DFT results

* α-cristobalite SiO2(101) with 4.9 single silanols per nm², band of the antisymmetric Si-C stretch of CH3 bonded to Si (mixed with the skeletal bend at Si bonded to two C, Cl and O; rock of CH3 bonded to Si; one mode per cell) at the reacting site after the step O-H* + SiMe3Cl → O-SiMe2Cl* + CH4, 1.6 nm² cell: r2SCAN+rVV10 (remark: the product may have lower forms) bond length averaged over the stretching bonds 1.840 angstrom, Cartesian force constant of the bonded pair projected onto the bond axis 16.4 eV/Å², contribution of the assigned motion to the band 51 %
* H/Si(110) (H-capped everywhere but the reacting site), band of the Si-H stretch of SiH3 bonded to Si (one mode per cell) at the reacting site after the step SiH3Cl(g) → SiH3* + Cl* (at two bonded surface atoms (bare Si and bare Si)), 1.3 nm² cell: PBEsol (remark: the product may have lower forms) bond length averaged over the stretching bonds 1.495 angstrom